Simulation summary

We ran DFT-PBEsol on a sheet of NbWSe4 and found that its workfunction is 5.40 eV.

When ZrNbS2Te2 (P2/m, #10) is calculated with r²SCAN+D3(BJ), the avg. interlayer spacing is 6.484 Å.

When a slab cut parallel to the (110) plane of TaC (tantalum carbide) (thickness ~9 Å, Nb replacing the outermost Ta atoms) is calculated with DFT-PBEsol, the workfunction is 3.87 eV.

When CuInSSe (P3m1) is calculated with DFT-PBE, the DOS near EF (about ±0.4 eV) is 0.202 states/eV per atom.

We ran PBE+D3(BJ) on AgInI4 (P2/m) (remark: doubtful) and found that its relative permittivity εr (electronic contribution, averaged over directions) is 6.995 and its orientationally averaged refractive index in the long-wavelength limit is 2.645.

When a Sb atom occupying a Sn lattice site (Sb_Sn) in ordered Ge0.5SiSn0.5C (I-4m2, #119) (site fraction 1/5) is calculated with MACE-MPA-0 (machine-learned potential) (remark: doubtful: it relaxed to a cell whose proportions differ from the given one's by over 8%), the energy of substitution is 1.01 eV.

We ran DFT-PBEsol on ordered FeS0.25Te0.75 (Fmm2, #42) and found that its DOS near EF (about ±0.4 eV) is 0.853 states/eV per atom, its degree of spin polarisation around EF is -7.87 % and its maximum atom-resolved spin moment is 1.689 μB.

When an O atom occupying a N lattice site (O_N) (next to 3 Ge) in ordered Ge1.5Si1.5N4 (P-6, #174) (site fraction 1/16) is calculated with optB86b-vdW (remark: doubtful), the total spin moment ms of the cell is 0.333 μB and the maximum atom-resolved spin moment is 0.035 μB.

We ran PET-OMat-S (machine-learned potential) on the (010) surface of HfTiS4 (Pc) (17.9 Å film) and found that its specific surface energy is 0.31 J/m².

When Cu2NI (C2) is calculated with PET-OMat-S (machine-learned potential), the enthalpy of formation is 0.33 eV atom⁻¹.

When ZnSiN2 (R3m) is calculated with DFT (LDA), the calculated maximum gap around the Fermi energy is 0.925 eV and the calculated occupied-unoccupied gap is 0.925 eV.

When a two-dimensional crystal of ScBiSTe2 is calculated with LAK (remark: doubtful), the VBM depth below vacuum is 6.18 eV.

When Ba3Pb7Ge2 (C2/m) is calculated with DFT (LDA) (remark: doubtful: it includes the strain energy of another functional's geometry), the enthalpy of formation is -0.38 eV atom⁻¹.

We ran GFN1-xTB (tight binding) on ordered PbSe0.5Te0.5 (R-3m, #166) and found that its average volume per atom is 28.0 Å3/atom.

We ran PBEsol+D3(BJ) on a two-dimensional crystal of Bi2SeS2 (Pm, #6) (2-layer slab) (remark: doubtful) and found that its E_vac − E_CBM is 5.40 eV.

We ran HSE06@PBE on Ga substituting for In (site 3 of 3) in InAlN2 (P3m1) (1 in 9) and found that its calculated maximum gap around the Fermi energy is 1.676 eV and its calculated occupied-unoccupied gap is 1.676 eV. As measured, Al0.5In0.5N (alloy, wurtzite, P63mc) has an optical gap of 2.56 eV (film, sputtered on sapphire, degenerate n-type 10^20-10^21 cm-3, Burstein-Moss shifted).

When a sheet of W2Se3S (Cm) (2 layers) is calculated with r²SCAN+D3(BJ) (remark: doubtful), the E_vac − E_CBM is 4.19 eV.

When a MoTaN2(10-10) slab (P-3m1, #164) (7.5 Å thick layer) is calculated with DFT-PBEsol, the specific surface energy is 2.35 J/m².

We ran vdW-DF-cx on a two-dimensional crystal of InTe (indium monotelluride) (R3m, #160) (1L) and found that its E_vac − E_CBM is 3.76 eV.

When an In atom occupying a Sn lattice site (In_Sn) in TiSnBa2O6 (Fm-3m, #225) (site fraction 1/4) is calculated with DFT-r2SCAN (remark: doubtful), the total spin moment ms of the cell is 0.329 μB and the maximum atom-resolved spin moment is 0.029 μB.

We ran BLYP on the (11-20) facet of ScAlO3 (scandium aluminate) (R3c, #161) (10.1 Å thick layer) (remark: doubtful: it includes the strain energy of another functional's geometry) and found that its specific surface energy is 1.14 J/m².

When an Al4CuRu(11-20) slab (R-3m, #166) (4.0 Å thick layer) is calculated with PET-OMat-S (machine-learned potential), the specific surface energy is 1.28 J/m².

We ran DFT-PBEsol on an ordered In0.25Ga0.25Al0.5Sb(010) slab (Cm, #8) (11.0 Å thick layer) and found that its E_vac − E_CBM is 4.22 eV.

When a neutral vacant Hf site (Va_Hf) in monoclinic hafnium oxide (P2_1/c, #14) (24-atom supercell) is calculated with DFT-r2SCAN, the total spin moment ms of the cell is 4 μB and the maximum atom-resolved spin moment is 0.812 μB.

When a neutral Ti-on-Ir antisite in Ti2IrPdSi4 (Pm) (32-atom cell, from the pure elements) is calculated with PET-OMat-S (machine-learned potential), the E_form is -0.43 eV.

We ran DFT-r2SCAN on a neutral vacant Hf site (Va_Hf) (site 1 of 2) in ordered Hf0.8Zr0.2N (R-3m, #166) (40-atom host supercell, chemical potentials taken from the elemental phases) (remark: doubtful: it includes the strain energy of another functional's geometry) and found that its E_form is 1.89 eV.

We ran HSE06@PBE on an ordered Ge0.5Si0.5C(11-20) slab (R3m, #160) (7.9 Å film with H-terminated surfaces) and found that its calculated Eg is 3.11 eV.

We ran DFT-PBE on a TiLa2MgO6(010) slab (P2_1/c, #14) (8.4 Å thick layer) (remark: doubtful: it includes the strain energy of another functional's geometry) and found that its specific surface energy is 1.05 J/m².

We ran WC on a NaCl-type holmium bismuthide(001) slab (6.3 Å thick layer) (remark: doubtful: it includes the strain energy of another functional's geometry) and found that its specific surface energy is 0.54 J/m².

We ran DFT (LDA) on H substituting for O (next to 4 Co) in CaCo2O4 (Cmcm) (1 in 24) and found that its DOS near EF (about ±0.4 eV) is 0.620 states/eV per atom.

When a two-dimensional crystal of BP (boron phosphide) is calculated with DFT-r2SCAN, the E_vac − E_CBM is 4.15 eV.

When an AlIn2P2As(11-20) slab (P3m1, #156) (8.3 Å thick layer) is calculated with DFT-PBE, the specific surface energy is 0.60 J/m².